Crystal & System & Method & Remark & Dissociation energy (T = 0 K) [eV] \\
\hline
fragmentation of gas-phase CF$_{3}$SH⁺ to SH⁺ and neutral CF$_{3}$ & parent molecule: trifluoromethanethiol & ωB97M-V//ωB97X-D3(BJ) & not checked against measurements & 3.09 \\